At the DD-PBE0 on HSE06 geometries level, Sc on Hf's site next to Y on Hf's site in HfZrO4 in Pc (polar orthorhombic phase, Hf and Zr in alternate (001) planes, charge -1, spin 1/2, about C1 symmetry, nucleus: Sc with 7 O at 2.05 to 2.32 Å, part of the defect, 2.05 Å from the atom with the most spin) (remark: not checked against measurements; this charge is never the stable one) shows an e²qQ/h of ⁴⁵Sc of 17.7 MHz.

According to HSE, Sc on Si's site next to interstitial C in 4H-SiC in P63mc (4H polytype, charge 0, spin 1/2, on the quasi-cubic site of Si, about Cs symmetry, nucleus: Sc with 6 C at 2.09 to 2.61 Å, part of the defect, 2.34 Å from the atom with the most spin) (remark: not checked against measurements) has an e²qQ/h of ⁴⁵Sc of -31.5 MHz and an EFG asymmetry (Vxx − Vyy)/Vzz of 0.71.

According to PBEsol on HSE06 geometries, lithium substituting for magnesium neighboring scandium substituting for magnesium in MgO in Fm-3m (charge +1, spin 1/2, about Cs symmetry, nucleus: Sc with 6 O at 2.06 to 2.13 Å, part of the defect, 3.6 Å from the atom with the most spin) (remark: not checked against measurements; HSE06, which gave the structure, may spread the hole too far) has an e²qQ/h of ⁴⁵Sc of 2.98 MHz.

At the HSE level, scandium substituting for zirconium neighboring an oxygen-site vacancy in monoclinic ZrO2 (charge +2, spin 1/2, on the O site with 3 Zr at a mean 2.09 Å, about C1 symmetry, nucleus: Sc with 6 O at 2.04 to 2.17 Å, part of the defect, 2.17 Å from the atom with the most spin) (remark: not checked against measurements; the sign means little, as η is near 1) shows an e²qQ/h of ⁴⁵Sc of -29.7 MHz and an EFG asymmetry (Vxx − Vyy)/Vzz of 0.92.